Crystal	Symmetry	Functional	Result
Al20 La1 Ti2	Fd3̄m, cubic	r2SCAN meta-GGA	electronic DOS at the Fermi energy 0.31 per eV per atom
K3La2YS6	C2/m	r2SCAN+rVV10	ΔH_f -2.2 eV/atom
Al1 Li4 O6 Rh1	C2, monoclinic	r2SCAN meta-GGA	average Bader charge of Li 0.90 e; average Bader charge of Al 2.58 e; average Bader charge of Rh 1.75 e; average Bader charge of O -1.32 e
Fr2NaAmF6	Fm-3m	r2SCAN shifted to the HSE06 gap	long-wavelength refractive index 1.53; high-frequency dielectric constant ε_∞ 2.35; 589 nm refractive index 1.54; V-number 88; threshold energy for direct absorption of 1 per micrometer 3.70 eV; computed E_onset − E_g 0.06 eV
Pt1 Zn11 Zr1	C2/m, monoclinic	r2SCAN meta-GGA	modulus of elasticity in shear 57.5 GPa; Young's modulus 148 GPa; negative ratio of transverse to axial strain 0.29; theoretical density 8.70 g/cm3; bulk modulus 116 GPa; Ranganathan–Ostoja-Starzewski anisotropy index 0.23
Cu3 Nb2 O12 Ti2	C2/m, monoclinic	r2SCAN+U	largest local spin moment inside an integration sphere 0.69 μ_B
FeCo3	P4/nmm	r2SCAN meta-GGA	C11 291 GPa; C12 157 GPa; C13 157 GPa; C33 298 GPa; C44 154 GPa; C66 156 GPa
Cu1 Fe1 O6 Sr2	P4/mmm, tetragonal	r2SCAN+U	magnetization M 0.0 μB/atom
C₂₁H₁₅NO₈	P1, triclinic	r2SCAN+rVV10	energy offset between the first and second valence bands 0.25 eV
La1 Pt1 Sc1	P4/nmm, tetragonal	r2SCAN meta-GGA	interband part of Im ε(ω) at a photon energy of 0.5 eV 48; interband part of Im ε(ω) at a photon energy of 0.75 eV 17; interband part of Im ε(ω) at a photon energy of 1 eV 15; interband part of Im ε(ω) at a photon energy of 1.25 eV 18; interband part of Im ε(ω) at a photon energy of 1.5 eV 19; interband part of Im ε(ω) at a photon energy of 2 eV 19
Ca1 La1 N1 S1	R3m, rhombohedral	r2SCAN meta-GGA	E_hull 65 meV per atom; cohesive energy E_c 5.37 eV/atom; theoretical density 4.50 g/cm3
SrPdAl3	I4mm	r2SCAN meta-GGA	reflectance at 450 nm 50 %; reflectance at 550 nm 65 %; reflectance at 633 nm 70 %; reflectance at 650 nm 70 %